Simulation summary

Within r2SCAN+rVV10, one Kr atom in amorphous SiO2 of ordinary density, built by bond switching (at one cell's bottleneck, in a ring of 7 Si and 7 O atoms, centred 2.27 Å from the nearest atom of the undisturbed glass, closest contact Kr to O 2.65 Å) (remark: this method missed its lab check on average over such films; the glass is a bond-switching model) is found to have a permeation barrier (highest point on the lowest-barrier path through the glass, relative to the free gas) of 1.37 eV, a migration barrier from the lowest-energy site to the highest saddle point on the most favorable path through the glass of 1.66 eV and a zero-point energy (ZPE) correction to the energy barrier for permeation of 0.02 eV.
Within rev-vdW-DF2 on r2SCAN+rVV10 geometries, the reaction Si-O + HCl → Si-Cl + H-O of one molecule with one Si-O bond in OSG network (SiCOH) of composition Si30C10O55H30 with a third as many CH3 groups as silicon atoms (lowest located in a site search for this bond type) (remark: barely checked against measurements; the glass is a bond-switching model; probably about 0.2 eV too low, to judge by coupled cluster on molecules) is found to have an energy of the transition state with respect to the separated reactants (free molecule and glass) of 0.78 eV.
F in place of O at the 180° domain wall on (11-20) in R3c LiNbO3 (the Y wall, charge +1, defect at (0.875, 0.25, 0.625) of the non-polar parent's rhombohedral cell, one defect per 82 Å² of wall) was studied in PBEsol on r2SCAN+rVV10 geometries (remark: not checked against measurements), where its activation energy for motion of an equal area of pristine domain wall equals 0.172 eV.
Within scalar-relativistic r2SCAN, an isolated pair of neutral P and Sc atoms (lowest electronic state found) is found to have an energy of the next electron configuration found above the lowest at 0.15 Å separation of 0.51 eV, an energy of the next electron configuration found above the lowest at 0.2 Å separation of 0.46 eV, an energy of the next electron configuration found above the lowest at 0.25 Å separation of 0.25 eV, an energy of the next electron configuration found above the lowest at 0.3 Å separation of 0.48 eV, an energy of the next electron configuration found above the lowest at 0.35 Å separation of 0.79 eV and an energy of the next electron configuration found above the lowest at 0.7 Å separation of 0.21 eV.
the aqueous conversion of [Nb(C6H6O7)(OH)3] (distorted octahedral, singlet, ligand bound by 1 alcohol O and 2 carboxyl O, protonated at carboxyl O ×2) to [NbO(C6H6O7)(OH)(H2O)2] (octahedral, singlet, ligand bound by 1 alcohol O and 1 carboxyl O, protonated at carboxyl O ×2) (balanced by liquid water; ligand, in any protonation state: citrate) was studied in r2SCAN-D4/SMD//B3LYP-D4 with no outer waters (remark: not checked against measurements), where its standard Gibbs free energy change at 25 °C equals 22.3 kJ/mol.
the gas-phase reaction GaH3(py) → GaH3 + pyridine (py: pyridine) was studied in a collision-limit estimate on ωB97M(2)//PBE0-D3(BJ) (remark: not checked against measurements), where its log10 of the upper-bound first-order rate constant (s⁻¹) in the high-pressure limit at 200 °C equals 6.1, its log10 of the upper-bound first-order rate constant (s⁻¹) in the high-pressure limit at 300 °C equals 8.0 and its log10 of the upper-bound first-order rate constant (s⁻¹) in the high-pressure limit at 400 °C equals 9.2.
Within rev-vdW-DF2, the band of the antisymmetric deformation of CH3 bonded to Si (4 modes per cell) at the reacting site after the step O-H* + SiMe2(NMe2)2 → O-SiMe2(NMe2)* + HNMe2 on hydroxylated monoclinic HfO2(-111), with 2.3 terminal OH and 2.3 bridging OH per nm² (1.3 nm² cell) (remark: such values missed their lab check in r2SCAN+rVV10; the product may have lower forms) is found to have an intensity-weighted ⟨ν̃_harm⟩ of 1423 1/cm.
Within scalar-relativistic LDA, an isolated pair of neutral Nb and Lu atoms (lowest electronic state found, classical scattering by the repulsive part of the potential, by centre-of-mass energy) (remark: not checked against measurements) is found to have a momentum-transfer cross section at 100 eV of 4.71 Å², a momentum-transfer cross section at 300 eV of 3.13 Å², a momentum-transfer cross section at 1000 eV of 1.83 Å² and a momentum-transfer cross section at 3000 eV of 1.03 Å².
polar o-phase HfO2 with Ce replacing 12.5% of the cations plane by plane, in adjacent cation planes normal to its b axis (mechanically free Hf28Ce4O64 cell, single-domain switching, spacer layers turning polar and polar layers nonpolar) was studied in HSE06 on r2SCAN+rVV10 geometries (remark: not checked against measurements; may be too low, as this method's own top may lie elsewhere; another path to the same state is lower), where its ferroelectric switching barrier equals 30.1 meV per formula unit.
magnesium-doped P6₃mc GaN with 1.39% substitution on the gallium sublattice (6.1×10²⁰ dopant atoms/cm³) (neutral dopants in a periodic supercell, lattice constants fixed at the undoped r2SCAN values, 3m site symmetry) was studied in r²SCAN (remark: not checked against measurements), where its interatomic distance from Mg averaged over its first nearest neighbors (1NN) equals 2.031 Å, its shortest distance from Mg to an atom in its first coordination shell equals 2.029 Å, its maximum nearest-neighbor (NN) distance d_max of Mg equals 2.037 Å, its magnitude of the Mg off-centring from the lattice site equals 0.01 Å and its average nearest-neighbor distance of the replaced atom in the undoped crystal equals 1.948 Å.
A C atom (bonded to 2 H, N and C; one of 4 alike) of gaseous bis(diethylamino)silane (SiH2(NEt2)2) (single molecule in vacuum) was studied in PBEsol ΔSCF on r2SCAN+rVV10 geometries, where its carbon 1s ionisation energy referred to the vacuum level and calibrated against one measured line equals 291.16 eV and its C 1s chemical shift referenced to the carbon atom bonded to 4 H in the free CH4 molecule equals 0.32 eV.
the reaction Ru(C2H5)Cp(CO)2* → Ru(CH3CH)Cp(CO)2* + H* on Ru(0001) precovered with 10.1 O per nm² (slab cell with a surface area of 1.59 nm²) was studied in rev-vdW-DF2 (remark: the barrier may be too high, as the path starts above the reactants' lowest state), where its C-H separation at the saddle point for the dissociating bond equals 1.52 Å, its rigid-slab imaginary frequency at the first-order saddle point, given as a positive number equals 757 1/cm, its net QTAIM charge on the adsorbate in the transition state equals -0.17 e and its zero-point energy correction to the forward activation energy equals -0.15 eV.